Calculated properties

Sc5CuIn3 (P63/mcm) | r²SCAN | real part of the dielectric function at 633 nm -5.0 | imaginary dielectric function ε2(633 nm) 11
FeNi4Cu3 (I4/mmm, tetragonal) | r²SCAN | real part of the dielectric function at 633 nm -11 | imaginary dielectric function ε2(633 nm) 22
Ca3Rh2Ge7 (Cmmm, orthorhombic) | r²SCAN | real part of the dielectric function at 633 nm -6.4 | imaginary dielectric function ε2(633 nm) 15
Zr6CoZn2 (P-62m, hexagonal) | r²SCAN | real part of the dielectric function at 633 nm -1.3 | imaginary dielectric function ε2(633 nm) 25
LaZr (Pbcm, orthorhombic) | r²SCAN | real part of the dielectric function at 633 nm -9.1 | imaginary dielectric function ε2(633 nm) 27
Ba5Ge3F (I4/mcm, tetragonal) | r²SCAN | real part of the dielectric function at 633 nm 4.4 | imaginary dielectric function ε2(633 nm) 16
La2Pd3AgGe4 (P-4m2) | r²SCAN | real part of the dielectric function at 633 nm -2.1 | imaginary dielectric function ε2(633 nm) 12
NiIr2 (I4/mmm, tetragonal) | r²SCAN | real part of the dielectric function at 633 nm -25 | imaginary dielectric function ε2(633 nm) 31
Sc2CuAl (Fm-3m) | r²SCAN | real part of the dielectric function at 633 nm 1.1 | imaginary dielectric function ε2(633 nm) 16
SiB6 (R-3m) | r²SCAN | real part of the dielectric function at 633 nm 2.7 | imaginary dielectric function ε2(633 nm) 5.4
Zn3GaAl12 (P4/mmm) | r²SCAN | real part of the dielectric function at 633 nm -49 | imaginary dielectric function ε2(633 nm) 42
Y8P3S4 (C2/m) | r²SCAN | real part of the dielectric function at 633 nm -2.0 | imaginary dielectric function ε2(633 nm) 4.3
CaIr2In3 (Cmcm, orthorhombic) | r²SCAN | real part of the dielectric function at 633 nm -0.40 | imaginary dielectric function ε2(633 nm) 14
ZrNiRhPt (Pmmm, orthorhombic) | r²SCAN | real part of the dielectric function at 633 nm 22 | imaginary dielectric function ε2(633 nm) 29
Pd8B2Sb (C2/m, monoclinic) | r²SCAN | real part of the dielectric function at 633 nm -7.4 | imaginary dielectric function ε2(633 nm) 17
Ir2ZrIn (I4/mmm, tetragonal) | r²SCAN | real part of the dielectric function at 633 nm 17 | imaginary dielectric function ε2(633 nm) 18
Ca2Ni3Zn2 (C2/m, monoclinic) | r²SCAN | real part of the dielectric function at 633 nm -5.5 | imaginary dielectric function ε2(633 nm) 18
YAg2Al2 (P4/nmm, tetragonal) | r²SCAN | real part of the dielectric function at 633 nm -5.3 | imaginary dielectric function ε2(633 nm) 8.1
Y3Ru2Ir (P4/mmm, tetragonal) | r²SCAN | real part of the dielectric function at 633 nm -2.8 | imaginary dielectric function ε2(633 nm) 11
Mg5Ni6Ge (Immm, orthorhombic) | r²SCAN | real part of the dielectric function at 633 nm -4.9 | imaginary dielectric function ε2(633 nm) 12
Hf4CAs2N (P-3m1) | r²SCAN | real part of the dielectric function at 633 nm 2.9 | imaginary dielectric function ε2(633 nm) 16
CaPd4ZnAl2 (R-3m, rhombohedral) | r²SCAN | real part of the dielectric function at 633 nm -6.8 | imaginary dielectric function ε2(633 nm) 11
Y2AgSi3 (Fmmm) | r²SCAN | real part of the dielectric function at 633 nm 3.5 | imaginary dielectric function ε2(633 nm) 22
Y2Ni2Cu3 (C2/m, monoclinic) | r²SCAN | real part of the dielectric function at 633 nm -5.4 | imaginary dielectric function ε2(633 nm) 19
TaAuZn2 (P4/mmm, tetragonal) | r²SCAN | real part of the dielectric function at 633 nm -6.8 | imaginary dielectric function ε2(633 nm) 19
HfTiCSb (P-3m1) | r²SCAN | real part of the dielectric function at 633 nm -2.1 | imaginary dielectric function ε2(633 nm) 17
AuTe2Br (Cm, monoclinic) | r2SCAN+rVV10 | real part of the dielectric function at 633 nm 7.8 | imaginary dielectric function ε2(633 nm) 18
CuHf4S8 (F-43m, cubic) | r²SCAN | real part of the dielectric function at 633 nm 10 | imaginary dielectric function ε2(633 nm) 1.5
Pt3RhTe8 (R-3m) | r2SCAN+rVV10 | real part of the dielectric function at 633 nm 12 | imaginary dielectric function ε2(633 nm) 20
ScMg2Rh5P2 (P4/mbm, tetragonal) | r²SCAN | real part of the dielectric function at 633 nm -0.87 | imaginary dielectric function ε2(633 nm) 14
Ti2Cr3Fe (R-3m) | r²SCAN | real part of the dielectric function at 633 nm 0.79 | imaginary dielectric function ε2(633 nm) 37
Cu2Au8Ge (Immm, orthorhombic) | r²SCAN | real part of the dielectric function at 633 nm -14 | imaginary dielectric function ε2(633 nm) 15